Simulation summary

[r²SCAN] CoPr₂C in Cmcm: ρ = 6.78 g/cm³, formation energy with respect to competing phases = 212 meV atom⁻¹, DOS at E_F = 0.58 per eV per atom
[r²SCAN] K2PtAs2 in Cmcm: ρ = 5.00 g/cm³, formation energy with respect to competing phases = 7 meV atom⁻¹, cohesion energy = 3.24 eV per atom
[r²SCAN] Ca₂Sr₂Sb₂O in I4/mmm: ρ = 4.40 g/cm³, formation energy with respect to competing phases = -60 meV atom⁻¹, cohesion energy = 4.14 eV per atom
[r²SCAN] B19 MoIr in Pmma: ρ = 16.24 g/cm³, formation energy with respect to competing phases = -69 meV atom⁻¹, cohesion energy = 6.72 eV per atom, DOS at E_F = 0.65 per eV per atom
[r²SCAN] monoclinic Sn₅Cu₆: ρ = 8.33 g/cm³, formation energy with respect to competing phases = 19 meV atom⁻¹, cohesion energy = 3.59 eV per atom, DOS at E_F = 0.30 per eV per atom; vs experiment: Sn5Cu6 (phase not stated): density 8.28 g/cm³ (298 K)
[r2SCAN+rVV10] CeMgPt in P-62m: ρ = 8.89 g/cm³, formation energy with respect to competing phases = -43 meV atom⁻¹, cohesion energy = 4.95 eV per atom, DOS at E_F = 1.24 per eV per atom
[r²SCAN] La12Co6Ga in Im-3: ρ = 6.67 g/cm³, formation energy with respect to competing phases = 75 meV atom⁻¹, cohesion energy = 4.18 eV per atom, DOS at E_F = 0.81 per eV per atom
[r²SCAN] Pt₃RhLaB in P6/mmm: ρ = 14.06 g/cm³, formation energy with respect to competing phases = 107 meV atom⁻¹, cohesion energy = 6.18 eV per atom, DOS at E_F = 0.74 per eV per atom
[r²SCAN] InGa2AlO6 in P-1: ρ = 5.70 g/cm³, formation energy with respect to competing phases = 23 meV atom⁻¹, cohesion energy = 5.18 eV per atom
[r2SCAN+U] MoCrF₆ in R3̄: ρ = 4.23 g/cm³, formation energy with respect to competing phases = -6 meV atom⁻¹
[r²SCAN] Sn₇Mn₄Tm₄ in I4/mmm: ρ = 8.63 g/cm³, formation energy with respect to competing phases = -12 meV atom⁻¹, DOS at E_F = 0.31 per eV per atom
[r²SCAN] CaHgZn2S4 in I-42m: ρ = 4.41 g/cm³, formation energy with respect to competing phases = 132 meV atom⁻¹, cohesion energy = 3.19 eV per atom